First-principles data

Au1 N2 Ti3 in P6$_3$/mmc, neutral Ti antisite on the Au site, calculated in a cell of 48 atoms; HSE06; DOS within ~0.4 eV of E$_F$: 0.409 states/eV per atom
rock-salt zirconium(III) nitride, Fe on the Zr site, 1 out of 16; r2SCAN+rVV10; DOS within ~0.4 eV of E$_F$: 0.331 states/eV per atom; near-E$_F$ spin polarization: -4.16 %; net spin magnetic moment per cell: 3.663 Bohr magnetons; largest local magnetic moment (spin contribution): 3.371 Bohr magnetons
C4 Lu1 Mn4 Sc1 in F222; AM05; DOS within ~0.4 eV of E$_F$: 0.729 states/eV per atom
GeSiCSn in Pmc21, Bi substituting for Sn, 1 in 8; HSE06; DOS within ~0.4 eV of E$_F$: 0.093 states/eV per atom
Ag8 Al3 in C2/m; HSE06; DOS within ~0.4 eV of E$_F$: 0.228 states/eV per atom
Al8 Ni6 Zn1 in R$\bar{3}$, Cd on the Al site (11-fold site), 1 out of 16; rMS-RPBEl; DOS within ~0.4 eV of E$_F$: 0.351 states/eV per atom
C1 Hf3 N4 Zr2 in C2/m, Pb on the Zr site, 1 out of 6; HISS; DOS within ~0.4 eV of E$_F$: 0.206 states/eV per atom
hexagonal PuGa$_3$; LDA (remark: not the ground state); DOS within ~0.4 eV of E$_F$: 1.823 states/eV per atom; near-E$_F$ spin polarization: 75.86 %; largest local magnetic moment (spin contribution): 4.777 Bohr magnetons
Mg4Y5Ag in P4/mmm, Hf substituting for Y (site 3 of 3), 1 in 20; HISS; DOS within ~0.4 eV of E$_F$: 0.712 states/eV per atom
Al1 Co2 Mn1 in Fm$\bar{3}$m, Sb on the Mn site, 1 out of 8; BEEF-vdW; DOS within ~0.4 eV of E$_F$: 0.647 states/eV per atom; near-E$_F$ spin polarization: 52.43 %; net spin magnetic moment per cell: 30.26 Bohr magnetons; largest local magnetic moment (spin contribution): 2.833 Bohr magnetons
Sr2Rh4CuSb3 in P-4m2; HISS; DOS within ~0.4 eV of E$_F$: 0.462 states/eV per atom
Ca1 Zn11 in I4$_1$/amd; HSE06; DOS within ~0.4 eV of E$_F$: 0.164 states/eV per atom
PdIn in Pm-3m, Sb substituting for In, 1 in 16; PBEsol; DOS within ~0.4 eV of E$_F$: 0.328 states/eV per atom
Cu2SiTe3 in Cm; OFR2; DOS within ~0.4 eV of E$_F$: 0.183 states/eV per atom
Ca1 Pt2 Y1 in P4/mmm, neutral Y antisite on the Pt site, calculated in a cell of 32 atoms; BEEF-vdW; DOS within ~0.4 eV of E$_F$: 0.508 states/eV per atom
Mo2 Si4 Ti1 Zr1 in Pmm2; HSE06; DOS within ~0.4 eV of E$_F$: 0.401 states/eV per atom
Hf1 N3 Y2 in P$\bar{3}$m1, neutral missing N atom (next to 3 Hf and 3 Y), calculated in a cell of 24 atoms; HSEsol; DOS within ~0.4 eV of E$_F$: 0.193 states/eV per atom
NbW3Se5Te3 in P3m1, Br substituting for Se (site 3 of 5), 1 in 15; optB88-vdW; DOS within ~0.4 eV of E$_F$: 0.422 states/eV per atom
uranium oxide selenide in P4/nmm, neutral interstitial Li, calculated in a cell of 24 atoms; HSE06; DOS within ~0.4 eV of E$_F$: 0.113 states/eV per atom; near-E$_F$ spin polarization: 93.68 %; net spin magnetic moment per cell: 17 Bohr magnetons; largest local magnetic moment (spin contribution): 1.761 Bohr magnetons
Ti3B4 in Immm, Br substituting for B (3-fold site), 12.5% Br; HSE06; DOS within ~0.4 eV of E$_F$: 0.212 states/eV per atom
Hf1 Mo3 Nb2 in P4/mmm, Zr on the Nb site, 1 out of 8; HSE06; DOS within ~0.4 eV of E$_F$: 0.952 states/eV per atom
Al9 Ru2 Y3 in Immm; BEEF-vdW; DOS within ~0.4 eV of E$_F$: 0.421 states/eV per atom
Au4 Ti1 in I4/m, Al on the Au site, dopant: Al, 25%; BEEF-vdW (remark: doubtful: the average over energy may be far from the value at the Fermi level itself, and can even change the other way); DOS within ~0.4 eV of E$_F$: 0.634 states/eV per atom
C3 Mo1 Si1 Ta1 in P3m1, Ge on the C site (next to 3 Mo and 1 Ta), 1 out of 12; HSE06 (remark: doubtful: the average over energy may be far from the value at the Fermi level itself, and can even change the other way); DOS within ~0.4 eV of E$_F$: 0.235 states/eV per atom